DFT results

1. ScTi2ZnC [No. 123]: r2SCAN E_form -0.53 eV/atom
2. Sc2Mg2Tc [No. 139]: r2SCAN E_form -0.18 eV/atom
3. ScInTeO6 [No. 163]: r2SCAN E_form -2.07 eV/atom
4. Ba6P2NS [No. 14]: r2SCAN+rVV10 E_form -1.25 eV/atom
5. Ba3CaPt2O9 [No. 164]: r2SCAN E_form -2.00 eV/atom
6. Fe5Sb2 [No. 72]: r2SCAN E_form 0.09 eV/atom
7. Y5ZrCu4 [No. 123]: r2SCAN E_form -0.14 eV/atom
8. Th6TcIn2 [No. 189]: r2SCAN E_form -0.27 eV/atom
9. SrIn12Bi6 [No. 148]: r2SCAN+rVV10 E_form -0.06 eV/atom
10. K2Cu2(SO4)3 [No. 19]: r2SCAN+U E_form -1.64 eV/atom
11. YAgO2 [No. 62]: r2SCAN E_form -2.42 eV/atom
12. KTlCu2Cl6 [R-3]: r2SCAN+rVV10 E_form -1.09 eV/atom
13. Sc4Cu2AgZn [No. 166]: r2SCAN E_form -0.29 eV/atom
14. Hf2TcIr [No. 225]: r2SCAN E_form -0.93 eV/atom
15. CsLiAs [C2/m]: r2SCAN+rVV10 E_form -0.64 eV/atom
16. CsAg2AuBr8 [No. 2]: r2SCAN+rVV10 E_form -0.55 eV/atom